We ran PBEsol on SrGaSi in P-6m2 and found that its mean density of states in a window of roughly ±0.2 eV centred on EF is 0.371 states/eV per atom, its average vF is 6.212 10⁵ m/s, its free-carrier plasma energy averaged over all directions is 4.181 eV, its ab-plane unscreened plasma frequency is 4.623 eV, its c-axis Drude plasma frequency is 3.115 eV and its orientationally averaged ρλ figure of merit is 18.72 10⁻¹⁶ Ω m².